Task: estimate the r²SCAN result for rhombohedral CsGeBr3 [R3m].
Answer: average volume per atom 36.7 Å³ per atom

Task: estimate the r²SCAN result for CaLaNiFeO6 [Pc].
Answer: average volume per atom 11.0 Å³ per atom

Task: estimate the r²SCAN result for orthorhombic LiMnSiO<sub>4</sub> [Imma].
Answer: E<sub>form</sub> -2.50 eV atom⁻¹

Q: What does r²SCAN give for cubic Zn<sub>3</sub>BeTe<sub>4</sub> [P-43m]?
A: The maximum eigenvalue of the hole effective-mass tensor is 0.53 m_0, the density of states effective mass of holes m<sub>dh</sub> is 1.72 m_0, the VB1–VB2 splitting at the VBM is 0.00 eV and the smallest energy separation to the next band among states near the valence band maximum is 0.00 eV.

Q: What does FDTD give for cubic KMoO<sub>3</sub> [Pm-3m] (wavelength: 1064, diameter: 100, height: 30)?
A: The Q<sub>abs</sub>(λ = 1064 nm) is 5.46, the spectral position of the disk resonance is 1054 nm and the Q<sub>abs</sub> of the disk at its resonance wavelength is 5.62.

Task: estimate the r²SCAN result for rhombohedral rubidium niobate (RbNbO<sub>3</sub>) [R3m].
Answer: computed energy gap 3.05 eV

Q: What does r²SCAN give for monoclinic La<sub>2</sub>MnPdO<sub>6</sub> [P2<sub>1</sub>/c] (remark: the magnetic order is undecided)?
A: The magnetization M is 0.00 μB per atom.

Q: What does r2SCAN+rVV10 give for orthorhombic PSCl<sub>2</sub>F [Pnma]?
A: The computed energy gap is 4.09 eV.

Task: estimate the HSE result for tetragonal potassium niobate (KNbO<sub>3</sub>) [P4mm].
Answer: HSE06 cost of alternation between chains (X) 1.47 eV/Å², energy cost of intrachain alternation at X (HSE06) 46.5 eV/Å² and HSE06 force constant of the softest tilt mode 1.61 eV/Å² for each anion that moves

Task: estimate the r²SCAN result for trigonal Eu<sub>2</sub>MgH<sub>6</sub> [P-3m1].
Answer: site magnetic moment (max.) 6.70 μB, magnetisation μ<sub>0M</sub> 1.60 T and energy of the lowest non-ferromagnetic order relative to the ferromagnetic state 17 meV per magnetic atom

Q: What does r²SCAN give for olivine lithium iron phosphate?
A: The E<sub>form</sub> is -2.22 eV atom⁻¹.
Measurements on it find a formation enthalpy of -1616 kJ/mol (triphylite, 298 K).

Task: estimate the r²SCAN result for MgZnS2 [P-4m2].
Answer: mass density 3.03 g/cm3 and cohesive energy (E<sub>coh</sub>) 3.57 eV atom⁻¹